| Crystal | System | Functional | Remark | ΔE_elec (doublet − quartet) [eV] |
|---|---|---|---|---|
| gaseous WF3 | name: tungsten trifluoride | ωB97M-V//ωB97X-D3(BJ) | the doublet is spin-contaminated, so the true gap may differ much; a ground state's spin is unsure | 0.14 |
| gaseous Rh(NMe2)⁺ | quartet, cation of: (dimethylamido)rhodium | PBE0-D3(BJ)//ωB97X-D3(BJ) | the doublet is spin-contaminated, so the true gap may differ much; a ground state's spin is unsure | 0.14 |
| gaseous ZrBr | name: zirconium monobromide | r2SCAN-D4//ωB97X-D3(BJ) | the doublet is spin-contaminated, so the true gap may differ much; a ground state's spin is unsure | 0.25 |
| gaseous Co(NMe2)⁺ | quartet, cation of: (dimethylamido)cobalt | ωB97M-V//ωB97X-D3(BJ) | the doublet is spin-contaminated, so the true gap may differ much | 0.25 |
| gaseous Fe(C2Me2)(CO)3⁺ | quartet, cation of: (2-butyne)tricarbonyliron | B2GP-PLYP-D3(BJ)//ωB97X-D3(BJ) | a ground state's spin is unsure | -0.02 |
| gaseous W(CO)2(NH3)⁺ | quartet, cation of: amminedicarbonyltungsten | r2SCAN-D4//ωB97X-D3(BJ) | - | 0.19 |
| gaseous NbF2Cl⁻ | quartet, anion of: chlorodifluoroniobium | ωB97M-V//ωB97X-D3(BJ) | a ground state's spin is unsure | 0.07 |
| gaseous TiH | name: titanium monohydride | PBE0-D3(BJ)//ωB97X-D3(BJ) | the doublet is spin-contaminated, so the true gap may differ much | 0.57 |
| gaseous TaMeCl | name: chloro(methyl)tantalum | B2GP-PLYP-D3(BJ)//ωB97X-D3(BJ) | the doublet is spin-contaminated, so the true gap may differ much; a ground state's spin is unsure | 0.03 |
| gaseous OsO⁻ | quartet, anion of: osmium monoxide | r2SCAN-D4//ωB97X-D3(BJ) | the doublet is spin-contaminated, so the true gap may differ much | 0.40 |
| gaseous Ti(OH) | name: hydroxotitanium | B2GP-PLYP-D3(BJ)//ωB97X-D3(BJ) | the doublet is spin-contaminated, so the true gap may differ much; a ground state's spin is unsure | 0.15 |
| gaseous IrF6 | name: iridium hexafluoride | B2GP-PLYP-D3(BJ)//ωB97X-D3(BJ) | the doublet is spin-contaminated, so the true gap may differ much | 0.51 |
| gaseous NbCl3⁻ | quartet, anion of: niobium trichloride | B2GP-PLYP-D3(BJ)//ωB97X-D3(BJ) | the doublet is spin-contaminated, so the true gap may differ much | 0.51 |
| gaseous IrHF2⁺ | quartet, cation of: difluorohydridoiridium | ωB97M-V//ωB97X-D3(BJ) | the doublet is spin-contaminated, so the true gap may differ much | 0.34 |
| gaseous Ru(CO)(NH3)⁺ | quartet, cation of: ammine(carbonyl)ruthenium | ωB97M-V//ωB97X-D3(BJ) | a ground state's spin is unsure | 0.13 |
| gaseous NBr⁻ | quartet, in loosely held pieces, anion of: nitrogen monobromide | ωB97M-V//ωB97X-D3(BJ) | - | 0.33 |
| gaseous Ni(O)H | name: hydridooxonickel | PBE0-D3(BJ)//ωB97X-D3(BJ) | a ground state's spin is unsure | 0.17 |
| gaseous TaCl⁺ | quartet, cation of: tantalum monochloride | PBE0-D3(BJ)//ωB97X-D3(BJ) | the doublet is spin-contaminated, so the true gap may differ much | 0.42 |
| gaseous RhCp(thf)⁻ | quartet, in loosely held pieces, anion of: (cyclopentadienyl)(tetrahydrofuran)rhodium | r2SCAN-D4//ωB97X-D3(BJ) | a ground state's spin is unsure | 0.10 |
| gaseous MoCl3(NCMe)2 | name: bis(acetonitrile)trichloromolybdenum | r2SCAN-D4//ωB97X-D3(BJ) | - | 0.15 |
| gaseous VO(OMe)⁻ | quartet, anion of: methoxooxovanadium | ωB97M-V//ωB97X-D3(BJ) | the doublet is spin-contaminated, so the true gap may differ much | 0.34 |
| gaseous TaH2F⁻ | quartet, anion of: fluorodihydridotantalum | ωB97M-V//ωB97X-D3(BJ) | the doublet is spin-contaminated, so the true gap may differ much; a ground state's spin is unsure | 0.10 |
| gaseous Ta(OEt)⁺ | quartet, cation of: ethoxotantalum | PBE0-D3(BJ)//ωB97X-D3(BJ) | the doublet is spin-contaminated, so the true gap may differ much; a ground state's spin is unsure | 0.27 |
| gaseous IrO | name: iridium monoxide | B2GP-PLYP-D3(BJ)//ωB97X-D3(BJ) | the doublet is spin-contaminated, so the true gap may differ much; a ground state's spin is unsure | 0.39 |